DFT results

Formula & Space group & System & Method & Remark & Result \\
\hline
Pt$_{2}$Sc$_{3}$Sn$_{3}$ & P$\bar{6}$2m & - & PBEsol & - & DOS within ~0.2 eV of E$_{F}$ 0.479 states/eV per atom; Hill-averaged shear modulus G$_{H}$ 50.16 GPa; aggregate Young's modulus Y (VRH) 129.9 GPa; elastic stiffness constant C$_{11}$ 182.9 GPa; elastic stiffness constant C$_{12}$ 85.94 GPa; elastic stiffness constant C$_{13}$ 77.76 GPa \\
Al$_{3}$Ir & Cmcm & (010) surface plane, film 9.5 angstroms in thickness & HSE12s & - & DOS within ~0.2 eV of E$_{F}$ 0.297 states/eV per atom \\
Fe$_{5}$TaTi$_{4}$ & P4/mmm & - & PBEsol & - & DOS within ~0.2 eV of E$_{F}$ 0.564 states/eV per atom; Hill-averaged shear modulus G$_{H}$ 88.59 GPa; aggregate Young's modulus Y (VRH) 233.4 GPa; elastic stiffness constant C$_{11}$ 370.1 GPa; elastic stiffness constant C$_{12}$ 109.1 GPa; elastic stiffness constant C$_{13}$ 150.4 GPa \\
Mg3RhAg2 & P-3m1 & (10-10) surface, 7.8 Å film & mTASK & doubtful & DOS within ~0.2 eV of E$_{F}$ 0.316 states/eV per atom \\
Ca$_{2}$InIr$_{2}$ & - & slab cut parallel to the (100) plane, approximately 10 Å thick, indexed in the ordered unit cell, with Sr on the outermost Ca sites & GAM & - & DOS within ~0.2 eV of E$_{F}$ 0.542 states/eV per atom \\
Ge2C & I41/amd & (110) surface, 14.7 Å film & r2SCAN & - & DOS within ~0.2 eV of E$_{F}$ 0.204 states/eV per atom \\
CaFeIrP$_{2}$ & I$\bar{4}$m2 & - & LDA & - & DOS within ~0.2 eV of E$_{F}$ 0.401 states/eV per atom \\
PtTi$_{4}$Zn & P4/mmm & (110) surface plane, film 8.8 angstroms in thickness & r2SCAN & - & DOS within ~0.2 eV of E$_{F}$ 1.032 states/eV per atom \\
C$_{3}$Mo$_{2}$Zr$_{2}$ & R3m & (11$\bar{2}$0) surface plane, film 6.3 angstroms in thickness & PBEsol & - & DOS within ~0.2 eV of E$_{F}$ 0.701 states/eV per atom \\
GeSb$_{2}$Te$_{4}$ & R$\bar{3}$m & (10$\bar{1}$1) surface plane, film 7.3 angstroms in thickness & LDA & - & DOS within ~0.2 eV of E$_{F}$ 0.485 states/eV per atom \\
P$_{4}$SY$_{5}$ & I4/m & - & HISS & - & DOS within ~0.2 eV of E$_{F}$ 0.153 states/eV per atom \\
AuCa$_{3}$Ge$_{2}$In$_{3}$ & P$\bar{6}$2m & (10$\bar{1}$0) surface plane, film 12.7 angstroms in thickness & vdW-DF2 & - & DOS within ~0.2 eV of E$_{F}$ 0.366 states/eV per atom \\